Computed values

Crystal  Symmetry  Case  Theory  Remark  Result
TiSnTe₄  P3m1  -  PBE+D3(BJ)  -  a 3.917 angstrom; c 12.87 angstrom
spinel silicon nitride  -  Ce-for-Si substitution (Ce_Si) (4-fold site), 16.7% Ce  DFT (PBE)  -  a 8.194 angstrom; avg. dopant–NN distance (4 neighbors) 2.077 angstrom; ΔV_atom/V_atom 16.48 %
Na2PtO2  Immm  (010) surface, 4.6 Å film  HSE06@PBE  doubtful: the step to a band edge, which was taken from another method's bands, may not hold here  E_vac − E_VBM 3.80 eV
GaVGe₂  P3m1  -  DFT (PBE)  -  density of states within about 0.2 eV of the Fermi energy 0.708 states/eV per atom
ordered SnS₁.₅Te₀.₅  P3m1  -  PBE+D3(BJ)  -  a 3.744 angstrom; c 12.12 angstrom
CaMnSi  P4/nmm  (100) surface, 3.9 Å film  DFT (PBE)  -  average nearest-neighbour interatomic distance 2.556 angstrom; distance between the top and bottom atomic planes of the slab 2.361 angstrom; separation of the closest pair of atoms 2.387 angstrom
rutile molybdenum dioxide (100)  P4₂/mnm  9.3 Å film  DFT (PBE)  -  surface energy per unit area 1.17 J m⁻²
InSbTe3  R3m  sheet, 2 layers  vdW-DF2  doubtful  electron affinity χ 5.25 eV